DFT results

bare Si(100), with buckled dimers (p(2×2)) versus amorphous Si3N4 with 4.3 NH2 and 4.3 NH per nm², initial uptake of PCl3 with no inhibitor, precursor pressure at the surface 10 Pa
functional: transition-state theory on rev-vdW-DF2//r²SCAN+rVV10 (no better than guessing on published processes)
remark: this method missed its lab check on sticking probabilities; first steps on ideal surfaces, not a film's selectivity; one patch of a glass that a learned potential made; the slab has a lower form; this approach missed its lab check on selectivity; uptake on bare Si may be too high
log10 of the uptake rate on bare Si over that on Si3N4 (400 °C): 1.0
log10 of the uptake rate on bare Si over that on Si3N4 (500 °C): 1.4
log10 of the uptake rate on bare Si over that on Si3N4 (600 °C): 1.4